At the DFT (r2SCAN) level, CsKHgTe [F-43m] shows a frequency of the lowest Γ-point optical mode (negative values denote imaginary frequencies) of 35.12 cm^-1.

At the PET-OMAD-S (machine-learned potential) level, B2NP [P-4m2] shows a frequency of the lowest Γ-point optical mode (negative values denote imaginary frequencies) of 276.0 cm^-1, a Tr(κ_L)/3 at room temperature of 89.20 W/m·K, a phonon thermal conductivity κ_ph in the plane normal to c at room temperature of 92.16 W/m·K, a κ_ph ∥ c at room temperature of 83.28 W/m·K and a direction-averaged lattice contribution to the thermal conductivity at room temperature with every element isotopically pure of 94.67 W/m·K.

According to PET-MAD-S 1.6 (machine-learned potential), Sc2Zr3Zn2 [R3m] has a frequency of the lowest Γ-point optical mode (negative values denote imaginary frequencies) of 74.76 cm^-1.

At the HISS level, Zr4GeSi [I422] (-4.5% (100) biaxial strain) shows a frequency of the lowest Γ-point optical mode (negative values denote imaginary frequencies) of 141.4 cm^-1.

At the DFT (PBEsol) level, GdPd2In [Fm-3m] (+2% (001) biaxial strain) shows a frequency of the lowest Γ-point optical mode (negative values denote imaginary frequencies) of 67.74 cm^-1.

According to DFT (PBEsol), In4AsPSb2 [Cm] (under +3.6% shear between [010] and [100]) (remark: doubtful: differences from other cells or methods may come from unequal k-meshes, smearings or other settings) has a frequency of the lowest Γ-point optical mode (negative values denote imaginary frequencies) of 32.67 cm^-1.

At the r²SCAN+D3(BJ) level, Bi4S3 [R-3m] shows a frequency of the lowest Γ-point optical mode (negative values denote imaginary frequencies) of 14.04 cm^-1.

According to DFT (r2SCAN), Al5Sb3As2 [Cm] has a frequency of the lowest Γ-point optical mode (negative values denote imaginary frequencies) of 64.16 cm^-1.

According to DFT (PBEsol), PbSi3 [P-4m2] (remark: metallic, and in good metals electrons carry most of the heat; the lattice part leaves out scattering by electrons, so may be too high) has a frequency of the lowest Γ-point optical mode (negative values denote imaginary frequencies) of 72.00 cm^-1, a Tr(κ_L)/3 at room temperature of 30.34 W/m·K, a phonon thermal conductivity κ_ph in the plane normal to c at room temperature of 34.08 W/m·K and a direction-averaged lattice contribution to the thermal conductivity at room temperature with every element isotopically pure of 31.12 W/m·K.

At the MACE-MPA-0 (machine-learned potential) level, Hf3TiPd2 [P4mm] (-0.8% (001) biaxial strain) shows a frequency of the lowest Γ-point optical mode (negative values denote imaginary frequencies) of 60.28 cm^-1.

At the DFT (PBEsol) level, RhGa3 [Pm-3m] shows a frequency of the lowest Γ-point optical mode (negative values denote imaginary frequencies) of 30.11 cm^-1.

At the hybrid DFT (HSE06) level, Na3Sr3AsSb2 [P-62m] (at 4.5 GPa) shows a frequency of the lowest Γ-point optical mode (negative values denote imaginary frequencies) of 96.21 cm^-1.

At the DFT (PBEsol) level, HfZrGeN [P-6m2] shows a frequency of the lowest Γ-point optical mode (negative values denote imaginary frequencies) of 70.41 cm^-1, a ρ_ph(300 K) in the ab plane of 14.37 μΩ-cm, a c-axis resistivity due to electron-phonon scattering at room temperature of 37.20 μΩ-cm, a dimensionless electron–phonon coupling λ_el-ph of 0.501 and a mean free path of electrons at room temperature of 6.414 nm.

At the DFT (PBEsol) level, Nb2Fe [P-3m1] (in the unit cell of Nb2Ru) shows a frequency of the lowest Γ-point optical mode (negative values denote imaginary frequencies) of 144.1 cm^-1.

At the DFT (PBEsol) level, SnPb4Se2Te3 [R3m] shows a frequency of the lowest Γ-point optical mode (negative values denote imaginary frequencies) of 31.98 cm^-1.

At the DFT (PBEsol) level, LaPtO4 [P-1] (on the lattice of LaNiO4) shows a frequency of the lowest Γ-point optical mode (negative values denote imaginary frequencies) of 85.29 cm^-1.